crystal	system	functional	remark	result
wurtzite Ga0.75Sc0.25N with Lu on 8.33% of the cation sites	stress-free, one quasi-random Ga32Sc12Lu4N48 cell, lowest unconstrained path found for polarization reversal in 48 formula units	r2SCAN+rVV10	-	cell volume per cation at the saddle point 25.12 Å3; c/a ratio in the transition-state geometry 1.562; computed bandgap (at the transition state) 2.4 eV
polar orthorhombic (Pca21) HfO2 with C on 6.25% of the cation sites	stress-free, one quasi-random Hf30C2O64 cell, uniform polarization reversal through the tetragonal structure	r2SCAN+rVV10	the tetragonal structure is no minimum here, so the path may pass by others	cell volume per cation at the saddle point 33.41 Å3; computed bandgap (at the transition state) 4.6 eV
(Zn, W) co-doped layered hexagonal AlN with 25% Zn and 8.33% W on the cation sites, layers held flat	unstressed, disorder represented by a single Al$_{32}$Zn$_{12}$W$_{4}$N$_{48}$ quasirandom cell	r2SCAN+rVV10	an electronic state is unsure	average volume per cation 20.84 Å3; c/a lattice parameter ratio 1.285; net spin magnetization per simulation cell (FM initial moments) 1 μ_B
Ca-substituted polar orthorhombic ZrO$_{2}$ with Ca on 3.12% of cation sites and 1.56% of the O sites vacant to compensate it	in-plane cell vectors of the polar phase's (111) plane scaled by -3% biaxial strain, own orientation of lowest energy, one special quasi-random Zr$_{31}$CaO$_{63}$ cell	r2SCAN+rVV10	-	average volume per cation 32.98 Å3; mean in-plane stress (tensile positive) -12.0 GPa
yttrium-doped tetragonal ZrO$_{2}$ (space group P42/nmc) with Y on 6.25% of its cation sites and compensating vacancies on 1.56% of its O sites	in-plane cell vectors of the polar phase's (111) plane scaled by +2% biaxial strain, own orientation of lowest energy, one special quasi-random Zr$_{30}$Y$_{2}$O$_{63}$ cell	r2SCAN+rVV10	the tetragonal cell is distorted, and is tetragonal only on average	average volume per cation 34.50 Å3; mean in-plane stress (tensile positive) 3.5 GPa
oxygen-deficient ferroelectric o-phase HfO$_{2}$ (Pca2_1), uncompensated, O-site vacancy fraction 1.56%	coherent with the polar phase's (111) plane at +2% biaxial strain, in its own energetically preferred orientation, Hf$_{32}$O$_{63}$ simulation cell	r2SCAN+rVV10	-	average volume per cation 33.81 Å3; mean in-plane stress (tensile positive) 6.9 GPa
polar Pca2₁ orthorhombic ZrO$_{2}$	(001)-oriented film at -2% biaxial strain, lowest unconstrained polarization-switching path found for 32 formula units	r2SCAN+rVV10	-	cell volume per cation at the saddle point 33.08 Å3; computed bandgap (at the transition state) 4.4 eV
antipolar orthorhombic (Pbca) ZrO2 with In on 12.5% of the cation sites and Nb on 12.5% of the cation sites	stress-free, one quasi-random Zr24In4Nb4O64 cell	r2SCAN+rVV10	-	average volume per cation 33.38 Å3
Si-substituted Pca2₁ Hf$_{0.5}$Zr$_{0.5}$O$_{2}$, 6.25% of cation sites	in-plane cell vectors of the polar phase's (001) plane scaled by +1% biaxial strain, own orientation of lowest energy, one special quasi-random Hf$_{15}$Zr$_{15}$Si$_{2}$O$_{64}$ cell	r2SCAN+rVV10	-	average volume per cation 33.90 Å3; mean in-plane stress (tensile positive) 2.4 GPa
wurtzite AlN with Li on 4.17% of the cation sites and Hf on 8.33% of the cation sites	stress-free, one quasi-random Al42Hf4Li2N48 cell	r2SCAN+rVV10	-	average volume per cation 21.50 Å3; c/a lattice parameter ratio 1.586; ⟨u⟩ 0.3842
beryllium-doped tetragonal ZrO$_{2}$ (space group P42/nmc) with Be on 3.12% of its cation sites and compensating vacancies on 1.56% of its O sites	unstressed, disorder represented by a single Zr$_{31}$BeO$_{63}$ quasirandom cell	r2SCAN+rVV10	-	average volume per cation 33.47 Å3
Lu-doped wurtzite Ga$_{0.75}$Sc$_{0.25}$N with Lu on 16.7% of cation sites	stress-free, single Ga$_{28}$Sc$_{12}$Lu$_{8}$N$_{48}$ special quasirandom structure, collective polarization reversal through the hexagonal-BN-like intermediate	r2SCAN+rVV10	-	cell volume per cation at the saddle point 24.56 Å3; c/a ratio in the transition-state geometry 1.309; computed bandgap (at the transition state) 1.7 eV
Lu-doped wurtzite GaN with Lu on 8.33% of cation sites	(0001) thin film under -1% biaxial strain, one quasirandom Ga$_{44}$Lu$_{4}$N$_{48}$ supercell	r2SCAN+rVV10	-	average volume per cation 23.06 Å3; c/a lattice parameter ratio 1.642; ⟨u⟩ 0.3758; mean in-plane stress (tensile positive) -4.1 GPa
Al-substituted polar orthorhombic HfO$_{2}$ with Al on 6.25% of cation sites and 1.56% of the O sites vacant to compensate it	ε = +2% (biaxial), (001) film, Hf$_{30}$Al$_{2}$O$_{63}$ SQS supercell, uniform P reversal along the tetragonal-mediated path	r2SCAN+rVV10	the tetragonal structure is no minimum here, so the path may pass by others	cell volume per cation at the saddle point 34.01 Å3; computed bandgap (at the transition state) 4.1 eV
In-doped wurtzite GaN with In on 33.3% of cation sites	(0001) thin film, +2% epitaxial strain, one Ga$_{32}$In$_{16}$N$_{48}$ SQS supercell, lowest unconstrained path found for ferroelectric switching of 48 f.u.	r2SCAN+rVV10	-	cell volume per cation at the saddle point 26.33 Å3; c/a ratio in the transition-state geometry 1.601; computed bandgap (at the transition state) 1.1 eV
polar orthorhombic (Pca21) ZrO2 with Ge on 6.25% of the cation sites, with the dopants filling adjacent cation planes in turn, normal to the polar phase's b axis	stress-free, Zr30Ge2O64 cell	r2SCAN+rVV10	-	average volume per cation 33.87 Å3; ⟨δ$_{polar}$⟩ of the anions from fluorite sites 0.227 angstrom